{"formula": "silicon", "case": "N-C pair (N_{i}–C_{Si}), N↑ − N↓ equivalent to 1 μB at q = 0 and 0 μB at q = -1", "xc": "r2SCAN meta-GGA", "configuration-coordinate difference ΔQ between the q = 0 and q = -1 equilibrium geometries [amu^½ Å]": 1.16, "maximum displacement of any atom between the q = 0 and q = -1 geometries [Å]": 0.16}